1. hcp Ag: r²SCAN density of states within about 0.4 eV of the Fermi level 0.265 states/eV per atom
2. TlCuHfS3 [Cmcm], (110) surface, 7.1 Å film: HSE electron affinity 3.23 eV
3. YPS [Pnma]: HSE calculated widest gap near the Fermi level 0.906 eV, calculated gap between filled and empty levels 0.906 eV
4. Cu3SbTe4 [Pmn2_1, #31]: r2SCAN+D3(BJ)-ATM density of states within about 0.4 eV of the Fermi level 0.366 states/eV per atom